- AsSeTe (space group C2/m): r2SCAN+rVV10 exfoliation energy 19.6 meV/Å², exfoliation energy 109 meV/atom, layer ionisation energy 4.85 eV